First-principles data

- Cd1 S2 Se1 Zn2 [I-4m2], pressurized to 2 GPa: MS0 mean atomic volume 22.0 Å³ per atom
- Al2SiTe [I-42d]: DFT-LDA C13 45.05 GPa, C33 90.24 GPa, C44 38.17 GPa, ν_VRH 0.282, longitudinal acoustic velocity (polycrystalline average) 5.416 km/s, polycrystalline transverse sound velocity 2.983 km/s
- Ti3AlCo4 [Im-3m]: AM05 (remark: doubtful: it includes the strain energy of another functional's geometry) enthalpy of formation -0.44 eV atom⁻¹
- Al1 C2 Mo2 V1 [P63/mmc], cell parameters taken from TiMo2AlC2: DFT-LDA mean density of states in a window of roughly ±0.4 eV centred on EF 0.664 states/eV per atom
- O8 Ti1 Zr3 [P-43m], +1.6% biaxial strain in (001), no Poisson relaxation: AM05 strain energy 8.084 meV atom⁻¹, mean in-plane stress (negative in compression) 7.714 GPa
- N1 O2 Sr1 Ta1 [P4mm]: DFT (PBEsol) mean atomic volume 13.3 Å³ per atom
- Au1 In1 Pd1 [F-43m]: DFT-LDA mean density of states in a window of roughly ±0.4 eV centred on EF 0.460 states/eV per atom
- Li2 Ra1 S4 Si1 [I-42m]: r2SCAN meta-GGA mean atomic volume 23.0 Å³ per atom
- Si3 Sn1 [R3m], under biaxial strain of +0.8% in the (0001) plane: DFT (PBEsol) (remark: doubtful: the gap is so narrow that the bands may be crossed or inverted) calculated minimum direct band gap 0.272 eV
- Mg2Zn3O5 [I-4m2]: rigid-ion Morse (force field) G_VRH 34.59 GPa, Hill-averaged Young's modulus 95.79 GPa, C11 207.4 GPa, C12 78.48 GPa, C13 129.6 GPa, C33 156.5 GPa
- Cd1 Sb1 Te1 Tl1 [R3m]: PET-OMat-S (machine-learned potential) bulk modulus K 32 GPa
- Au4 Pt2 Rh3 [Fmm2]: DFT (PBEsol) mean atomic volume 15.4 Å³ per atom
- SrRhIrGe2 [I-4m2]: PET-OMat-S (machine-learned potential) C44 56.17 GPa, ν_VRH 0.235, longitudinal acoustic velocity (polycrystalline average) 4.176 km/s, polycrystalline transverse sound velocity 2.459 km/s, Debye temperature ΘD from the average sound velocity 301.2 K
- Ge1 Hf1 O8 Si2 [Cmm2]: DFT (PBEsol) low-frequency dielectric constant 33.8
- Ca2 Ga1 Ir1 Ru1 Si1 [Pmm2], [010]–[100] shear strain: +2.25%: DFT (PBEsol) (remark: without LO-TO splitting) maximum zone-center phonon frequency (no LO-TO splitting) 363 cm⁻¹
- fluorite-type cobalt disilicide [Fm-3m], [110]–[001] shear strain: +6.75%: GW (G0W0@PBEsol) calculated bandgap energy 0.00 eV